DFT results

trigonal MoLiRbO4 in P3 was studied in r²SCAN+U, where its net magnetic moment μ equals 0.00 Bohr magnetons per atom.
rhombohedral Zn4SI6 in R3 was studied in r²SCAN+rVV10, where its net magnetic moment μ equals 0.00 Bohr magnetons per atom.
RbBS8 in C2 was studied in DFT-r2SCAN, where its net magnetic moment μ equals 0.00 Bohr magnetons per atom.
rhombohedral Ba3Ge2O4Te3 in R3m was studied in DFT-r2SCAN, where its net magnetic moment μ equals 0.00 Bohr magnetons per atom.
rutile-type CaCl2 was studied in DFT-HSE06, where its net magnetic moment μ equals 0.00 Bohr magnetons per atom.
tetragonal ZnHgSe2 in P-4m2 was studied in r²SCAN+rVV10, where its net magnetic moment μ equals 0.00 Bohr magnetons per atom.
Within optB86b-vdW, trigonal TeSe2 in P-3m1 is found to have a net magnetic moment μ of 0.00 Bohr magnetons per atom.
orthorhombic AlMoNb2Zr2 in Amm2 was studied in DFT-r2SCAN, where its net magnetic moment μ equals 0.00 Bohr magnetons per atom.
Within DFT-r2SCAN, DyIrSi3 in I4mm (remark: 4f moments left out) is found to have a net magnetic moment μ of 0.00 Bohr magnetons per atom.
RbBaZrNbO6 in F-43m was studied in DFT-r2SCAN, where its net magnetic moment μ equals 0.00 Bohr magnetons per atom.
Within DFT-PBEsol, Li3P2 in Immm is found to have a net magnetic moment μ of 0.00 Bohr magnetons per atom.
orthorhombic Tm2S3 in Pnma was studied in DFT-r2SCAN (remark: 4f moments left out), where its net magnetic moment μ equals 0.00 Bohr magnetons per atom.
Within DFT-r2SCAN, Mg4V3O10(AsO4) in Cm is found to have a net magnetic moment μ of 0.00 Bohr magnetons per atom.
cubic Li6NHBr2 in Fm-3m was studied in r²SCAN+D4, where its net magnetic moment μ equals 0.00 Bohr magnetons per atom.
KLiS in P4/nmm was studied in DFT-HSE06, where its net magnetic moment μ equals 0.00 Bohr magnetons per atom.
Within DFT-HSE06, BiMgO(BO3) in Pnma is found to have a net magnetic moment μ of 0.00 Bohr magnetons per atom.